Within DFT-HSE06, a Hf–vacancy defect pair (Hf$_\text{Al}$–V$_\text{O}$) in alpha-Al$_2$O$_3$ [R$\bar{3}$c, No. 167] (charge 0, spin 1/2, about C1 symmetry, nucleus: O with 4 Al at 1.86 to 2.02 Å, 3.01 Å from the atom with the most spin) is found to have a principal ¹⁷O hyperfine value (smallest in size) of -26.7 MHz, a principal ¹⁷O hyperfine value (middle in size) of -27.0 MHz, a principal ¹⁷O hyperfine value (largest in size) of -38.2 MHz and a core-polarization part of the isotropic ¹⁷O hyperfine coupling of 2.32 MHz.
Within DFT-PBEsol, a He interstitial defect in HfSiO$_4$ [I4$_1$/amd, No. 141] (at the global minimum of its migration energy profile) (remark: not checked against measurements) is found to have a lowest principal value of the elastic dipole (positive if it expands the crystal) (charge 0) of 0.5 eV, a middle principal value of the elastic dipole (positive if it expands the crystal) (charge 0) of 1.8 eV and a highest principal value of the elastic dipole (positive if it expands the crystal) (charge 0) of 6.0 eV.
An O atom (neighbours Zn at 2.03 Å (which has 4 O), In at 2.17 Å (5 O), In at 2.18 Å (5 O), In at 2.31 Å (5 O)) in amorphous indium zinc oxide with an atomic In:Zn ratio of 2:1 (sample 4, generated by quenching, no defect introduced, smeared by 1 eV, energy axis anchored to the peak position measured for ZnO) was studied in r2SCAN with half a core hole (remark: such values missed their lab check; a learned potential made the glass), where its onset of the O K-edge absorption (where the cross-section reaches 0.25 Mb) equals 531.55 eV, its centroid of the O K-edge absorption (over 528 to 548 eV) equals 538.09 eV, its peak energy of the O K-edge absorption (1st of 2 peaks) equals 534.1 eV and its peak energy of the O K-edge absorption (2nd of 2 peaks) equals 536.4 eV.
O-site N in MgO (total magnetization (μB): 1 for q = +2, 2 for q = +1) was studied in DD-r2SCAN (remark: one charge is never the lowest (negative U); one vibration describes it poorly; from an extrapolated curve; such values missed their lab check), where its Huang Rhys factor (charge +2, from the geometry of charge +1) equals 18.
Within a mean-field microkinetic model on r2SCAN+rVV10//rev-vdW-DF2 (worse than guessing on published processes), the thermal ALD cycle CoCl$_2$ / purge / (CH$_3$)$_3$CNH$_2$ / purge for Co on Co(0001) (doses: 10 Pa for 2 s then 100 Pa for 10 s, with 5 s purges) (remark: this model missed its lab check; growth may be false or begin too cold, as the functionals may put it too far downhill; no growth of Co) is found to have a net Co growth per cycle (300 °C) of 0.00 atoms/nm² and a net Co growth per cycle (400 °C) of 0.00 atoms/nm².
Within r2SCAN+rVV10, C$_2$H$_6$ on fluorinated anatase TiO$_2$(101), 5.2 terminal + 5.2 bridging F per nm² (associative (non-dissociative) adsorption at 0.86 nm⁻²) is found to have a deformation energy of the surface of 0.00 eV, a deformation energy of the adsorbate of 0.00 eV, an interaction energy of the deformed adsorbate and surface of -0.22 eV and a nonlocal dispersion term of the adsorption energy of -0.16 eV.
An Al–Zn defect pair (Al$_\text{Ga}$–Zn$_\text{Ga}$) in monoclinic Ga$_2$O$_3$ (charge +1, spin 1, on the Ga site with 4 O at a mean 1.84 Å and the Ga site with 6 O at a mean 2.00 Å, about C1 symmetry, nucleus: Zn with 4 O at 1.85 to 2.02 Å, part of the defect, 2.02 Å from the atom with the most spin) was studied in DFT-HSE06, where its quadrupole coupling eQVzz/h of ⁶⁷Zn equals -31.8 MHz, its field-gradient asymmetry η equals 0.40, its net spin on the atom (in its Voronoi cell) equals 0.005 electrons, its net s spin on the atom (in its PAW sphere) equals -0.006 electrons, its net p spin on the atom (in its PAW sphere) equals -0.010 electrons and its net d spin on the atom (in its PAW sphere) equals 0.021 electrons.
near-interfacial interstitial C in a stack of nitrided SiO$_2$ on the polar faces of 4H-SiC (0.6 Å into the amorphous SiO2 from interface 2, the C face, (000-1), of 4H-SiC against nitrided SiO2, bonded to 1 N + 1 O + 1 Si at charge +2, bonded to 1 N + 1 O + 2 Si at charge -2) was studied in DFT-HSE06 (remark: one site in one model; this method missed its lab check), where its isotropic C-13 hyperfine coupling of the atom with the most spin (charge state -1) equals 76.5 MHz.
the reactant complex of the gas-phase abstraction Ir(EtCp)(CO)2 + OH → Ir(cyclo[C(CHCH3)CHCHCHCH])(CO)2 + H2O (2S+1 = 2) was studied in r2SCAN-D4//ωB97X-D3(BJ) (remark: not checked against measurements), where its enthalpy at 298 K relative to the separated reactants equals -77.1 kJ/mol.
Within TASK, O interstitial near the amorphous Al$_2$O$_3$/amorphous InGa$_3$Zn$_2$O$_8$ interface (at a depth of 2.4 Å in amorphous Al$_2$O$_3$ from interface 1, bonded to 3 Al + 1 O for q = 0 and to 4 Al for q = -2) (remark: one site in one model; a metastable level in HSE06; the same calculation in HSE06 missed its lab check) is found to have a transition level above valence band of amorphous InGa3Zn2O8 (0/-1) of 1.30 eV and a transition level above valence band of amorphous InGa3Zn2O8 (-1/-2) of 1.37 eV.
Within optB88-vdW//rev-vdW-DF2, the surface reaction SiF$_2$CH$_3$(a) → CH$_3$(a) + SiF$_2$(a) on NiSi(010) terminated by both Ni and Si atoms (cell with b < a < c) (remark: not checked against measurements) is found to have a reaction energy (each species adsorbed separately) of -0.31 eV.
A Be–H defect pair (Be$_\text{Ga}$–H$_\text{i}$) in CuAu-type GaInAs$_2$ (In and Ga in alternate (001) planes (the real alloy is mostly random), charge 0, Cs symmetry, local vibrational mode: the highest of 6, mainly a stretch of As-H) was studied in RPBE at r2SCAN's lattice (remark: the cell may be too small), where its harmonic wavenumber (64-site cell, one k-point) equals 1924 cm-1.